Calculated properties

We ran r2SCAN+rVV10 with HSE06 band edges on Mg on Mo's site in 2H-MoTe2 (P63/mmc) (with the pure elements as reservoirs) (remark: not checked against measurements) and found that its midgap formation energy is 1.78 eV and its thermodynamically stable charge state at E_F = E_VBM + E_g/2 is -1 e.
We ran HSE06 on tetragonal P42/nmc Hf0.5Zr0.5O2 with C occupying 3.12% of anion sites and compensating V_O on 3.12% of O sites (relaxed lattice parameters and positions (zero stress), one Hf16Zr16C2O60 SQS, no configurational averaging) (remark: not checked against measurements; the tetragonal cell is distorted, and is tetragonal only on average) and found that its shortest lattice parameter of the pseudocubic cell is 5.092 Å, its intermediate pseudo-cubic cell parameter is 5.095 Å and its largest pseudocubic lattice parameter is 5.152 Å.
When Ti on Si's site next to interstitial C in 4H-SiC (P63mc) (4H polytype, charge -2, on the Si site with 4 C at 1.88 to 1.89 Å and the C site with 4 Si at 1.88 to 1.90 Å, atom: C with 1 C at 1.46 Å, 2 Si at 1.73 to 1.85 Å and 1 Ti at 1.96 Å, part of the defect) is calculated with r2SCAN ΔSCF (remark: such values missed their lab check), the ΔE_B(C 1s) relative to the perfect-crystal C site average is -2.40 eV, the initial-state contribution to the C 1s core-level shift relative to the average over C sites in the perfect crystal is -2.12 eV and the final-state contribution to the C 1s core-level shift relative to the average over C sites in the perfect crystal is -0.28 eV.
When an O atom (bonded to 1 Al at 2.01 Å, 1 Ti at 2.03 Å and 2 Hf at 2.09 to 2.12 Å; 2.4 Å from the defect's centre; 1.5 Å into the monoclinic HfO2(001) from the electrode's outer plane) at interstitial H (1.8 Å into the monoclinic HfO2(001) from the electrode's outer plane) in a stack of metal-insulator-metal stack (monoclinic HfO2(001), Ti3AlC(001) electrodes) is calculated with r2SCAN (remark: one small model of the interface; the stack's own moments are left out), the Bader charge on O in the ground state is -1.48 e and the change in the atom's electron count on creating its core hole, for bands within about 1 eV of the Fermi level is 0.00.